reaction Mo(Cp)* + H* → Mo* + CpH* on Mo(111)
functional: harmonic transition-state theory on r2SCAN+rVV10//rev-vdW-DF2
remark: the same calculation in rev-vdW-DF2 missed its lab check on barriers; only an estimate, as no saddle converged
log10(kf/s⁻¹) at 200 °C, per site at unit coverages: -11.2
log10(kf/s⁻¹) at 300 °C, per site at unit coverages: -7.1
log10(kf/s⁻¹) at 400 °C, per site at unit coverages: -4.2
300 °C reverse rate constant per site at unit coverages, log10(k/s⁻¹): 5.7

ZnO, Zn vacancy adjacent to an O vacancy (VZn–VO), charge +2, spin 1, about Cs symmetry, nucleus: Zn with 4 O at 1.94 to 2.01 Å, 2.01 Å from the atom with the most spin, mean of 2 alike, the higher in isotropic coupling's size of 2 such
functional: DD-PBE0 on HSE06 geometries
CQ(⁶⁷Zn): 16.7 MHz
local spin population from Voronoi analysis: 0.010 electrons

AlN, Cd on the Al site (CdAl), spin state with total moment 2 μB for defect charge +1 and 1 μB for defect charge 0
functional: DD-r2SCAN
configuration-coordinate difference ΔQ between the q = +1 and q = 0 equilibrium geometries: 1.23 amu^½ Å
maximum displacement of any atom between the q = +1 and q = 0 geometries: 0.09 Å

Ta in Im3̄m, No. 229, interstitial C (Cᵢ)
functional: RPBE
remark: not checked against measurements
site energy of C relative to its most favourable site, E_f − E_f,min: 0.00 eV

gaseous RhI3
functional: PBE0-D3(BJ)
magnitude of the electric dipole moment, μ: 1.09 D
HOMO eigenvalue: -7.19 eV
computed ΔE_HOMO-LUMO: 2.91 eV
vibrational zero-point energy: 5.4 kJ mol⁻¹
S° at 298 K: 381 J/(mol K)

the aqueous oxidation of the Si-Si bond of Si(SiH3)2(OH)-SiH3 (a cluster model of silicon) by HO2⁻, no further explicit waters, etchant at 1 mol/L, multistep oxidation
functional: DLPNO-CCSD(T)/CBS//B3LYP-D4 plus ωB97M-V/SMD solvation
remark: this method missed its lab check; the change with temperature is unreliable; with so few waters the separated reactants lie too high, so the etchant seems too reactive
log10 of the pseudo-first-order Eyring rate constant per bond in s⁻¹ at 80 °C and 1 mol/L etchant: 6.4

zinc-blende GaAs in F-43m, P migration by the interstitial mechanism, path: the lowest for long-range travel, charge -1
functional: r²SCAN
remark: this method missed its lab check
migration energy Em at ΔV/V0 = -1.5% (hydrostatic): 0.875 eV
migration energy Em at ΔV/V0 = +1.5% (hydrostatic): 0.859 eV
migration energy at -2% biaxial strain in the (001) plane for the most favorable orientation: 0.977 eV
Em under [110] uniaxial stress at -1% strain (most favourable orientation): 0.833 eV
Em under [110] uniaxial stress at +1% strain (most favourable orientation): 0.869 eV

hydroxylated β-Ga2O3(010), with 5.8 terminal OH and 5.8 bridging OH per nm², after replacing 8.7 OH per nm² by F, removal of one surface atom as GaF3(g), 1.37 nm² cell
functional: RPBE//r2SCAN+rVV10
remark: not checked against measurements; a rebuilt layer, which a real surface needn't reach; an upper bound
E_removal (easiest site found, any ligands from the surface): 2.82 eV

the reaction Co(acac)2(g) + 2 SiH3N(CH3)2(g) → CoSi2(s) + 4 C2H2(g) + 2 HCN(g) + 4 CO(g) + 11 H2(g), acac: acetylacetonate
functional: optB88-vdW//rev-vdW-DF2
remark: this method missed its lab check, putting depositions too far uphill
ZPE-uncorrected reaction energy (electronic energies only): 18.86 eV
reaction Gibbs energy at 200 °C with all gaseous species at partial pressures of 1 bar: 4.42 eV
reaction Gibbs energy at 300 °C with all gaseous species at partial pressures of 1 bar: 1.95 eV
reaction Gibbs energy at 400 °C with all gaseous species at partial pressures of 1 bar: -0.55 eV

amorphous Si2N2O, reaction Si-O + HF → Si-F + H-O of one molecule with one Si-O bond, at one 1.63 Å bond picked for a low transition state, with the attacked Si bonded to 3 O and 1 N, and the leaving O to 2 Si at an angle of 122° to the bond
functional: r2SCAN+rVV10
remark: this method missed its lab check on reaction energies; a learned potential made the glass; the attacked bond doesn't fully break
ΔrG at 25 °C and gas partial pressures of 1 bar each: -0.23 eV
ΔrG at 400 °C and gas partial pressures of 1 bar each: 0.36 eV
ΔrG at 900 °C and gas partial pressures of 1 bar each: 1.11 eV

amorphous indium gallium oxide with an atomic In:Ga ratio of 2:1, O atom (bonded to 4 In at 2.20 to 2.27 Å), undefected host, quenched structure no. 1
functional: HSE06 on r2SCAN geometries
remark: such values missed their lab check; a learned potential made the glass
¹⁷O quadrupole coupling constant (C_Q): 2.70 MHz

NH adsorbed on bare NiAl(110), coverage 1.08 per nm², intact
functional: r2SCAN+rVV10
net Bader charge of the adsorbate: -1.41 e
ΔWF on adsorption: -0.34 eV
absolute value of the Hirshfeld magnetic moment on the adsorbate: 0.00 μB